{"compound": "HfTe2", "system": "sheet, two layers, turned 180°, Te over Hf", "method": "DFT-LDA", "average DOS within approximately ±0.2 eV of the Fermi level [states/eV per atom]": 0.290}
{"compound": "ZrSeTe", "system": "atomically thin sheet, parallel-stacked bilayer, Se on top of Te", "method": "DFT (PBEsol)", "average DOS within approximately ±0.2 eV of the Fermi level [states/eV per atom]": 0.258}
{"compound": "tantalum disulfide", "system": "atomically thin sheet, parallel-stacked bilayer, S on top of Ta", "method": "LDA (VWN)", "average DOS within approximately ±0.2 eV of the Fermi level [states/eV per atom]": 0.744}
{"compound": "VSSe", "system": "atomically thin sheet, bilayer, one layer rotated by 180°, Se directly above V", "method": "LDA (VWN)", "average DOS within approximately ±0.2 eV of the Fermi level [states/eV per atom]": 0.837, "maximum site-projected spin moment [μB]": 0.000}
{"compound": "HfSTe", "system": "atomically thin sheet", "method": "DFT (PBEsol)", "average DOS within approximately ±0.2 eV of the Fermi level [states/eV per atom]": 0.238}
{"compound": "NiSO", "system": "sheet, two layers, turned 180°, O over O", "method": "rev-vdW-DF2", "average DOS within approximately ±0.2 eV of the Fermi level [states/eV per atom]": 0.424, "interlayer binding energy Eb of the two sheets [J m⁻²]": 0.638}
{"compound": "cobalt dioxide", "system": "atomically thin sheet, parallel-stacked bilayer, O on top of Co", "method": "PBE+D3(BJ)", "average DOS within approximately ±0.2 eV of the Fermi level [states/eV per atom]": 0.747, "electron spin polarization in an energy window around EF [%]": -78.15, "maximum site-projected spin moment [μB]": 0.748, "interlayer binding energy Eb of the two sheets [J m⁻²]": 0.284}
{"compound": "NbS2", "system": "sheet, two layers, parallel, S over a hollow", "method": "PBE+D3(BJ)", "average DOS within approximately ±0.2 eV of the Fermi level [states/eV per atom]": 0.848, "interlayer binding energy Eb of the two sheets [J m⁻²]": 0.524}
{"compound": "vanadium ditelluride", "system": "atomically thin sheet, two monolayers stacked with a 180° twist, tellurium above deeper-lying tellurium", "method": "PW91", "average DOS within approximately ±0.2 eV of the Fermi level [states/eV per atom]": 0.571, "electron spin polarization in an energy window around EF [%]": 6.22, "maximum site-projected spin moment [μB]": 1.180}
{"compound": "SnSTe", "system": "sheet, two layers, parallel, Te over S", "method": "optB86b-vdW", "average DOS within approximately ±0.2 eV of the Fermi level [states/eV per atom]": 0.436, "interlayer binding energy Eb of the two sheets [J m⁻²]": 0.246}
{"compound": "PbGeSe₂Te", "system": "atomically thin sheet", "method": "rVV10", "average DOS within approximately ±0.2 eV of the Fermi level [states/eV per atom]": 0.833}
{"compound": "vanadium disulfide", "system": "atomically thin sheet, bilayer, 180° twist, S above a hollow site", "method": "DFT-LDA", "average DOS within approximately ±0.2 eV of the Fermi level [states/eV per atom]": 0.954, "maximum site-projected spin moment [μB]": 0.000}
{"compound": "Pt2SeTe", "system": "sheet, two layers, parallel, Se over Te", "method": "PBE+D3(BJ)", "average DOS within approximately ±0.2 eV of the Fermi level [states/eV per atom]": 0.509, "interlayer binding energy Eb of the two sheets [J m⁻²]": 0.618}
{"compound": "Ta₂SiS₂", "system": "atomically thin sheet", "method": "r2SCAN meta-GGA", "average DOS within approximately ±0.2 eV of the Fermi level [states/eV per atom]": 0.315}
{"compound": "HfSeTe", "system": "atomically thin sheet, parallel-stacked bilayer, Te on top of Hf", "method": "r2SCAN meta-GGA", "average DOS within approximately ±0.2 eV of the Fermi level [states/eV per atom]": 0.144}
{"compound": "B₂CTe", "system": "atomically thin sheet", "method": "DFT-LDA", "average DOS within approximately ±0.2 eV of the Fermi level [states/eV per atom]": 0.262}